Computed values

amorphous Ga-Zn oxide (Ga:Zn = 1:1), O atom (neighbours Ga at 1.84 Å (which has 5 O), Ga at 1.88 Å (4 O), Zn at 1.96 Å (4 O)), defect-free, quenched sample 3, 1 eV broadening, energy scale calibrated to ZnO's measured peak by r²SCAN with a full core hole (remark: such values missed their lab check; a learned potential made the glass) => photon energy at which the O K-edge absorption cross section first reaches 0.25 Mb 532.05 eV, centroid energy of the O K-edge absorption spectrum between 528 and 548 eV 539.15 eV, O K-edge XAS peak position (1st of 4 peaks) 533.9 eV, O K-edge XAS peak position (peak 2 of 4) 538.1 eV, energy of the 3rd of 4 absorption maxima at the oxygen K edge 541.7 eV, E_peak (O K-edge XAS, peak 4 of 4) 547.2 eV
a-Ga-Zn-O (cation ratio Ga:Zn = 1:5), hydroxyl's O at interstitial H (charge +1) by r²SCAN with a full core hole (remark: such values missed their lab check; a learned potential made the glass; some sites include a lasting rearrangement of the glass) => O K-edge XAS onset energy averaged over 28 sites (at a cross section of 0.25 Mb, broadened by 1 eV, aligned to the experimental ZnO peak) 533.64 eV, lower end of the range of oxygen K-edge onsets across 28 sites (defined at 0.25 Mb, 1 eV spectral broadening, energy axis calibrated with the measured ZnO peak) 533.11 eV, upper end of the range of oxygen K-edge onsets across 28 sites (defined at 0.25 Mb, 1 eV spectral broadening, energy axis calibrated with the measured ZnO peak) 534.23 eV, 1σ spread in the O K-edge onset energy across 28 sites 0.26 eV, O K-edge absorption onset averaged over the 5 sites bonded to 1 Ga and 2 Zn (0.25 Mb threshold, 1 eV broadening, calibrated to the measured ZnO peak) 533.73 eV, O K-edge onset for O bonded to 3 Zn (σ = 0.25 Mb, 1 eV broadening, calibrated to expt. ZnO peak, avg. of 19 sites) 533.63 eV
a-In-Zn-O (cation ratio In:Zn = 1:2), O atom (neighbours Zn at 1.93 Å (which has 4 O), Zn at 1.94 Å (4 O), Zn at 2.01 Å (5 O), Zn at 2.46 Å (4 O)), 1 eV broadening applied, energies calibrated with the experimental ZnO peak, for defect-free quenched realization 7 after reorganising to a lower-energy structure by r²SCAN with half a core hole (remark: such values missed their lab check; a learned potential made the glass) => photon energy at which the O K-edge absorption cross section first reaches 0.25 Mb 531.49 eV, centroid energy of the O K-edge absorption spectrum between 528 and 548 eV 538.73 eV, O K-edge XAS peak position (1st of 3 peaks) 533.5 eV, O K-edge XAS peak position (peak 2 of 3) 536.1 eV, energy of the 3rd of 3 absorption maxima at the oxygen K edge 544.1 eV
InGaZnO₄ (amorphous, low density, 4.75 g/cm³), O atom (neighbours In at 2.08 Å (which has 5 O), In at 2.09 Å (6 O), In at 2.12 Å (5 O)), non-defective cell, melt-quench realization 6, spectrum broadened by 1 eV, photon energies calibrated using the experimental ZnO peak by r²SCAN with half a core hole (remark: such values missed their lab check; a learned potential made the glass) => photon energy at which the O K-edge absorption cross section first reaches 0.25 Mb 530.88 eV, centroid energy of the O K-edge absorption spectrum between 528 and 548 eV 538.19 eV, O K-edge XAS peak position (1st of 2 peaks) 533.1 eV, O K-edge XAS peak position (peak 2 of 2) 537.8 eV
amorphous phase of In-Ga-Zn-O with 2:2:1 cation stoichiometry, O atom (neighbours Zn at 1.99 Å (which has 4 O), In at 2.12 Å (5 O), In at 2.21 Å (5 O), In at 2.25 Å (6 O)), non-defective cell, melt-quench realization 5, spectrum broadened by 1 eV, photon energies calibrated using the experimental ZnO peak by r²SCAN with half a core hole (remark: such values missed their lab check; a learned potential made the glass) => photon energy at which the O K-edge absorption cross section first reaches 0.25 Mb 531.78 eV, centroid energy of the O K-edge absorption spectrum between 528 and 548 eV 538.30 eV, O K-edge XAS peak position (1st of 3 peaks) 534.3 eV, O K-edge XAS peak position (peak 2 of 3) 536.9 eV, energy of the 3rd of 3 absorption maxima at the oxygen K edge 539.8 eV
a-Ga-Zn-O (cation ratio Ga:Zn = 1:2), O atom (neighbours Ga at 1.81 Å (which has 4 O), Zn at 1.92 Å (4 O), Zn at 1.94 Å (4 O)), non-defective cell, melt-quench realization 1, spectrum broadened by 1 eV, photon energies calibrated using the experimental ZnO peak by r²SCAN with half a core hole (remark: such values missed their lab check; a learned potential made the glass) => photon energy at which the O K-edge absorption cross section first reaches 0.25 Mb 532.23 eV, centroid energy of the O K-edge absorption spectrum between 528 and 548 eV 539.27 eV, O K-edge XAS peak position (1st of 3 peaks) 535.2 eV, O K-edge XAS peak position (peak 2 of 3) 537.2 eV, energy of the 3rd of 3 absorption maxima at the oxygen K edge 542.3 eV
amorphous phase of In-Ga-Zn-O with 2:3:1 cation stoichiometry, O atom (neighbours Ga at 1.85 Å (which has 4 O), Ga at 1.88 Å (4 O), Ga at 2.00 Å (5 O)), non-defective cell, melt-quench realization 6, spectrum broadened by 1 eV, photon energies calibrated using the experimental ZnO peak by r²SCAN with half a core hole (remark: such values missed their lab check; a learned potential made the glass) => photon energy at which the O K-edge absorption cross section first reaches 0.25 Mb 532.82 eV, centroid energy of the O K-edge absorption spectrum between 528 and 548 eV 539.08 eV, O K-edge XAS peak position (only peak) 538.2 eV
amorphous phase of In-Ga-Zn-O with 1:3:2 cation stoichiometry, O atom (of a hydroxyl; neighbours Ga at 2.01 Å (which has 5 O), Zn at 2.14 Å (4 O), In at 2.33 Å (6 O); H at 0.985 Å; 0.98 Å from the defect) at interstitial H (charge +1; as a hydroxyl; nearest metals Ga at 2.5 Å, Zn at 2.7 Å, In at 2.8 Å, Ga at 3.4 Å and Ga at 3.4 Å), convolved with a 1 eV broadening function, energies calibrated on the observed peak of ZnO by r²SCAN with half a core hole (remark: such values missed their lab check; a learned potential made the glass) => photon energy at which the O K-edge absorption cross section first reaches 0.25 Mb 533.68 eV, centroid energy of the O K-edge absorption spectrum between 528 and 548 eV 539.78 eV, O K-edge XAS peak position (1st of 3 peaks) 536.0 eV, O K-edge XAS peak position (peak 2 of 3) 538.3 eV, energy of the 3rd of 3 absorption maxima at the oxygen K edge 544.5 eV
a-In-Zn-O (cation ratio In:Zn = 2:1), O atom (neighbours Zn at 1.92 Å (which has 4 O), Zn at 1.93 Å (4 O), Zn at 1.95 Å (4 O), Zn at 1.99 Å (4 O)), non-defective cell, melt-quench realization 3, spectrum broadened by 1 eV, photon energies calibrated using the experimental ZnO peak by LAK with a full core hole on r²SCAN geometries (remark: such values missed their lab check; a learned potential made the glass) => photon energy at which the O K-edge absorption cross section first reaches 0.25 Mb 532.61 eV, centroid energy of the O K-edge absorption spectrum between 528 and 548 eV 538.59 eV, O K-edge XAS peak position (only peak) 535.5 eV
amorphous phase of In-Ga-Zn-O with 2:1:3 cation stoichiometry, O atom (neighbours Ga at 1.82 Å (which has 4 O), Zn at 1.97 Å (4 O), In at 2.19 Å (5 O)), non-defective cell, melt-quench realization 4, spectrum broadened by 1 eV, photon energies calibrated using the experimental ZnO peak by r²SCAN with half a core hole (remark: such values missed their lab check; a learned potential made the glass) => photon energy at which the O K-edge absorption cross section first reaches 0.25 Mb 531.57 eV, centroid energy of the O K-edge absorption spectrum between 528 and 548 eV 538.62 eV, O K-edge XAS peak position (1st of 4 peaks) 533.5 eV, O K-edge XAS peak position (peak 2 of 4) 534.9 eV, energy of the 3rd of 4 absorption maxima at the oxygen K edge 537.5 eV, E_peak (O K-edge XAS, peak 4 of 4) 539.4 eV
amorphous phase of In-Ga-Zn-O with 1:2:1 cation stoichiometry, O atom (neighbours In at 2.12 Å (which has 5 O), In at 2.18 Å (5 O), In at 2.19 Å (5 O), In at 2.23 Å (6 O); 2.71 Å from the defect) at an O vacancy (charge +2; the missing O was bonded to 2 In, 1 Ga and 1 Zn; nearest metals In at 2.3 Å, In at 2.5 Å, Ga at 2.5 Å, Zn at 2.5 Å and In at 3.3 Å), convolved with a 1 eV broadening function, energies calibrated on the observed peak of ZnO by r²SCAN with half a core hole (remark: such values missed their lab check; a learned potential made the glass) => photon energy at which the O K-edge absorption cross section first reaches 0.25 Mb 531.18 eV, centroid energy of the O K-edge absorption spectrum between 528 and 548 eV 538.24 eV, O K-edge XAS peak position (1st of 2 peaks) 533.9 eV, O K-edge XAS peak position (peak 2 of 2) 541.1 eV
amorphous In-Ga oxide (In:Ga = 2:1), O atom (neighbours In at 2.08 Å (which has 5 O), In at 2.15 Å (5 O), In at 2.24 Å (6 O)), defect-free, quenched sample 4, 1 eV broadening, energy scale calibrated to ZnO's measured peak by r²SCAN with half a core hole (remark: such values missed their lab check; a learned potential made the glass) => photon energy at which the O K-edge absorption cross section first reaches 0.25 Mb 530.31 eV, centroid energy of the O K-edge absorption spectrum between 528 and 548 eV 537.93 eV, O K-edge XAS peak position (1st of 4 peaks) 532.0 eV, O K-edge XAS peak position (peak 2 of 4) 536.0 eV, energy of the 3rd of 4 absorption maxima at the oxygen K edge 537.5 eV, E_peak (O K-edge XAS, peak 4 of 4) 539.5 eV
a-Ga-Zn-O (cation ratio Ga:Zn = 2:1), O atom (neighbours Ga at 1.80 Å (which has 4 O), Zn at 1.91 Å (4 O), Ga at 1.99 Å (5 O)), non-defective cell, melt-quench realization 3, spectrum broadened by 1 eV, photon energies calibrated using the experimental ZnO peak by r²SCAN with a full core hole (remark: such values missed their lab check; a learned potential made the glass) => photon energy at which the O K-edge absorption cross section first reaches 0.25 Mb 532.02 eV, centroid energy of the O K-edge absorption spectrum between 528 and 548 eV 538.94 eV, O K-edge XAS peak position (1st of 4 peaks) 534.1 eV, O K-edge XAS peak position (peak 2 of 4) 536.5 eV, energy of the 3rd of 4 absorption maxima at the oxygen K edge 539.6 eV, E_peak (O K-edge XAS, peak 4 of 4) 543.9 eV
a-In-Zn-O (cation ratio In:Zn = 5:1), O atom (neighbours Zn at 1.95 Å (which has 4 O), In at 2.16 Å (5 O), In at 2.17 Å (6 O), In at 2.47 Å (5 O)), non-defective cell, melt-quench realization 5, spectrum broadened by 1 eV, photon energies calibrated using the experimental ZnO peak by r²SCAN with half a core hole (remark: such values missed their lab check; a learned potential made the glass) => photon energy at which the O K-edge absorption cross section first reaches 0.25 Mb 531.55 eV, centroid energy of the O K-edge absorption spectrum between 528 and 548 eV 538.28 eV, O K-edge XAS peak position (1st of 3 peaks) 534.3 eV, O K-edge XAS peak position (peak 2 of 3) 538.5 eV, energy of the 3rd of 3 absorption maxima at the oxygen K edge 546.4 eV
a-In-Ga-O (cation ratio In:Ga = 1:5), O atom (neighbours Ga at 1.86 Å (which has 5 O), Ga at 1.89 Å (5 O), Ga at 1.91 Å (4 O)), non-defective cell, melt-quench realization 6, spectrum broadened by 1 eV, photon energies calibrated using the experimental ZnO peak by r²SCAN with a full core hole (remark: such values missed their lab check; a learned potential made the glass) => photon energy at which the O K-edge absorption cross section first reaches 0.25 Mb 532.94 eV, centroid energy of the O K-edge absorption spectrum between 528 and 548 eV 538.74 eV, O K-edge XAS peak position (1st of 3 peaks) 534.9 eV, O K-edge XAS peak position (peak 2 of 3) 539.9 eV, energy of the 3rd of 3 absorption maxima at the oxygen K edge 545.2 eV
a-In-Ga-O (cation ratio In:Ga = 1:2), O atom (neighbours In at 2.12 Å (which has 5 O), In at 2.12 Å (6 O), Ga at 2.13 Å (5 O), In at 2.20 Å (6 O)), non-defective cell, melt-quench realization 5, spectrum broadened by 1 eV, photon energies calibrated using the experimental ZnO peak by LAK with a full core hole on r²SCAN geometries (remark: such values missed their lab check; a learned potential made the glass) => photon energy at which the O K-edge absorption cross section first reaches 0.25 Mb 531.57 eV, centroid energy of the O K-edge absorption spectrum between 528 and 548 eV 538.54 eV, O K-edge XAS peak position (1st of 4 peaks) 533.0 eV, O K-edge XAS peak position (peak 2 of 4) 535.7 eV, energy of the 3rd of 4 absorption maxima at the oxygen K edge 537.7 eV, E_peak (O K-edge XAS, peak 4 of 4) 540.6 eV
amorphous In-Ga-Zn oxide (In:Ga:Zn = 2:1:1), O atom (neighbours In at 2.07 Å (which has 5 O), In at 2.13 Å (6 O), In at 2.24 Å (6 O), In at 2.29 Å (5 O)), defect-free, quenched sample 5, 1 eV broadening, energy scale calibrated to ZnO's measured peak by r²SCAN with half a core hole (remark: such values missed their lab check; a learned potential made the glass) => photon energy at which the O K-edge absorption cross section first reaches 0.25 Mb 531.40 eV, centroid energy of the O K-edge absorption spectrum between 528 and 548 eV 538.55 eV, O K-edge XAS peak position (1st of 3 peaks) 533.5 eV, O K-edge XAS peak position (peak 2 of 3) 538.5 eV, energy of the 3rd of 3 absorption maxima at the oxygen K edge 540.4 eV
amorphous In-Ga-Zn oxide (In:Ga:Zn = 3:2:1), O atom (neighbours In at 2.16 Å (which has 6 O), In at 2.16 Å (5 O), In at 2.18 Å (5 O), In at 2.24 Å (6 O)), defect-free, quenched sample 7, 1 eV broadening, energy scale calibrated to ZnO's measured peak by r²SCAN with half a core hole (remark: such values missed their lab check; a learned potential made the glass) => photon energy at which the O K-edge absorption cross section first reaches 0.25 Mb 531.79 eV, centroid energy of the O K-edge absorption spectrum between 528 and 548 eV 538.12 eV, O K-edge XAS peak position (1st of 3 peaks) 533.5 eV, O K-edge XAS peak position (peak 2 of 3) 537.3 eV, energy of the 3rd of 3 absorption maxima at the oxygen K edge 538.6 eV
amorphous In-Ga oxide (In:Ga = 3:1), O atom (neighbours Ga at 1.81 Å (which has 4 O), In at 2.09 Å (6 O), In at 2.13 Å (5 O)), defect-free, quenched sample 6, 1 eV broadening, energy scale calibrated to ZnO's measured peak by r²SCAN with half a core hole (remark: such values missed their lab check; a learned potential made the glass) => photon energy at which the O K-edge absorption cross section first reaches 0.25 Mb 532.26 eV, centroid energy of the O K-edge absorption spectrum between 528 and 548 eV 539.09 eV, O K-edge XAS peak position (1st of 5 peaks) 534.1 eV, O K-edge XAS peak position (peak 2 of 5) 536.8 eV, energy of the 3rd of 5 absorption maxima at the oxygen K edge 539.6 eV, E_peak (O K-edge XAS, peak 4 of 5) 542.2 eV
amorphous In-Ga-Zn oxide (In:Ga:Zn = 4:2:3), O atom (neighbours Zn at 1.95 Å (which has 4 O), Ga at 1.97 Å (5 O), In at 2.07 Å (5 O)), defect-free, quenched sample 6, 1 eV broadening, energy scale calibrated to ZnO's measured peak by LAK with a full core hole on r²SCAN geometries (remark: such values missed their lab check; a learned potential made the glass) => photon energy at which the O K-edge absorption cross section first reaches 0.25 Mb 531.49 eV, centroid energy of the O K-edge absorption spectrum between 528 and 548 eV 538.49 eV, O K-edge XAS peak position (1st of 5 peaks) 533.8 eV, O K-edge XAS peak position (peak 2 of 5) 535.4 eV, energy of the 3rd of 5 absorption maxima at the oxygen K edge 537.9 eV, E_peak (O K-edge XAS, peak 4 of 5) 540.4 eV
a-Ga-Zn-O (cation ratio Ga:Zn = 5:1), O atom (neighbours Ga at 1.84 Å (which has 4 O), Ga at 1.87 Å (4 O), Ga at 1.88 Å (5 O); 1.93 Å from the defect) at an O vacancy (charge +2; the missing O was bonded to 3 Ga; nearest metals Ga at 2.0 Å, Ga at 2.1 Å, Ga at 2.7 Å, Ga at 2.9 Å and Ga at 3.3 Å), convolved with a 1 eV broadening function, energies calibrated on the observed peak of ZnO by r²SCAN with half a core hole (remark: such values missed their lab check; a learned potential made the glass; includes a lasting rearrangement of the glass) => photon energy at which the O K-edge absorption cross section first reaches 0.25 Mb 533.30 eV, centroid energy of the O K-edge absorption spectrum between 528 and 548 eV 539.47 eV, O K-edge XAS peak position (1st of 2 peaks) 537.6 eV, O K-edge XAS peak position (peak 2 of 2) 539.3 eV
a-In-Zn-O (cation ratio In:Zn = 1:3), O atom (neighbours Zn at 2.04 Å (which has 4 O), Zn at 2.12 Å (5 O), In at 2.14 Å (6 O), In at 2.17 Å (5 O)), non-defective cell, melt-quench realization 5, spectrum broadened by 1 eV, photon energies calibrated using the experimental ZnO peak by LAK with a full core hole on r²SCAN geometries (remark: such values missed their lab check; a learned potential made the glass) => photon energy at which the O K-edge absorption cross section first reaches 0.25 Mb 531.58 eV, centroid energy of the O K-edge absorption spectrum between 528 and 548 eV 538.09 eV, O K-edge XAS peak position (1st of 2 peaks) 533.4 eV, O K-edge XAS peak position (peak 2 of 2) 538.3 eV